Formula  Symmetry  Method  net magnetization [μB/atom]
Al₂CaPd₂  P4/nmm, #129  PBEsol  0.0
YIr2Al  R-3m  r2SCAN  0.0
Mg(N3)2  Pnnm  r2SCAN  0.0
CaSeTe₂Y₂  Immm, #71  r2SCAN+rVV10  0.0
Cu₂KP₂Sr  P-3m1, #164  r2SCAN  0.0
SiTa₄Te₄  P4/mcc, #124  r2SCAN+rVV10  0.0
KSbZn  P6₃/mmc, #194  HSE06  0.0
Be₂PtSiSr  I4mm, #107  PBEsol  0.0
BiLi₃O₆Zn₂  C2/m, #12  HSE06  0.0
LaThP2  R-3m  PBEsol  0.0
Hg₃K₂Rb  Cmcm, #63  r2SCAN+rVV10  0.0
KCd2  P63/mmc  r2SCAN  0.0
AuIr₂S₄  P2/m, #10  r2SCAN  0.0
Ba₅O₄Te  Immm, #71  r2SCAN  0.0
LaLuPbS₄  Pnma, #62  PBEsol  0.0
GaMo₂Ti  Fm-3m, #225  LDA  0.0